Simulation summary

## wurtzite AlN with Lu on 33.3% of the cation sites, (0001) film at -1% biaxial strain, one quasi-random Al32Lu16N48 cell
DFT (r2SCAN) results
remark: not checked against measurements
static dielectric constant in the c-plane, strain-clamped: 9.20
static relative permittivity ε_r along c at constant strain: 11.60

## wurtzite Al₀.₆₇Sc₀.₃₃N doped with 12.5% Lu on the cation sites, cell and ions relaxed to zero stress, single Al₂₆Sc₁₆Lu₆N₄₈ SQS cell
r2SCAN+rVV10 results
static dielectric constant in the c-plane, strain-clamped: 9.98
static relative permittivity ε_r along c at constant strain: 14.87

## wurtzite Al₀.₇₅Sc₀.₂₅N with Ca on 4.17% of the cation sites and O on 4.17% of the anion sites, cell and ions relaxed to zero stress, single Al₃₄Sc₁₂Ca₂N₄₆O₂ SQS cell
r2SCAN+rVV10 results
static dielectric constant in the c-plane, strain-clamped: 9.15
static relative permittivity ε_r along c at constant strain: 12.42

## wurtzite Al₀.₈₃Sc₀.₁₇N doped with 4.17% Gd on the cation sites, cell and ions relaxed to zero stress, single Al₃₈Sc₈Gd₂N₄₈ SQS cell
r2SCAN+rVV10 results
static dielectric constant in the c-plane, strain-clamped: 9.04
static relative permittivity ε_r along c at constant strain: 11.27

## wurtzite AlN co-doped with Zn (8.33% of cation sites) and Hf (8.33% of cation sites), (0001) epitaxial film, -1% biaxial strain, alloy modeled by one Al₄₀Zn₄Hf₄N₄₈ SQS
DFT (LDA) results
remark: not checked against measurements
static dielectric constant in the c-plane, strain-clamped: 8.76
static relative permittivity ε_r along c at constant strain: 11.53

## wurtzite Al0.75Sc0.25N with Ga on 16.7% of the cation sites, (0001) film at -1% biaxial strain, one quasi-random Al28Sc12Ga8N48 cell
DFT-PBEsol results
remark: not checked against measurements
static dielectric constant in the c-plane, strain-clamped: 9.76
static relative permittivity ε_r along c at constant strain: 12.17

## wurtzite Al₀.₆₇Sc₀.₃₃N doped with 8.33% Ga on the cation sites, cell and ions relaxed to zero stress, single Al₂₈Sc₁₆Ga₄N₄₈ SQS cell
hybrid DFT (HSE06) results
static dielectric constant in the c-plane, strain-clamped: 9.37
static relative permittivity ε_r along c at constant strain: 12.86

## w-AlN with 6.25% Hf and 2.08% compensating vacancies on the cation sublattice, (0001) epitaxial film, +2% biaxial strain, alloy modeled by one Al₄₄Hf₃N₄₈ SQS
r2SCAN+rVV10 results
remark: not checked against measurements
static dielectric constant in the c-plane, strain-clamped: 8.56
static relative permittivity ε_r along c at constant strain: 10.62

## wurtzite GaN co-doped with Sr (4.17% of cation sites) and Sn (4.17% of cation sites), cell and ions relaxed to zero stress, single Ga₄₄Sr₂Sn₂N₄₈ SQS cell
r2SCAN+rVV10 results
remark: not checked against measurements
static dielectric constant in the c-plane, strain-clamped: 10.05
static relative permittivity ε_r along c at constant strain: 11.26

## wurtzite AlN co-doped with Be (25% of cation sites) and Si (25% of cation sites), cell and ions relaxed to zero stress, single Al₂₄Be₁₂Si₁₂N₄₈ SQS cell
DFT-PBEsol results
static dielectric constant in the c-plane, strain-clamped: 9.36
static relative permittivity ε_r along c at constant strain: 10.63

## wurtzite AlN co-doped with Mg (8.33% of cation sites) and Zr (8.33% of cation sites), (0001) epitaxial film, +3% biaxial strain, alloy modeled by one Al₄₀Mg₄Zr₄N₄₈ SQS
DFT (LDA) results
remark: not checked against measurements
static dielectric constant in the c-plane, strain-clamped: 9.45
static relative permittivity ε_r along c at constant strain: 13.31

## wurtzite GaN co-doped with Zn (25% of cation sites) and Si (25% of cation sites), cell and ions relaxed to zero stress, single Ga₂₄Zn₁₂Si₁₂N₄₈ SQS cell
r2SCAN+rVV10 results
remark: not checked against measurements
static dielectric constant in the c-plane, strain-clamped: 10.05
static relative permittivity ε_r along c at constant strain: 10.76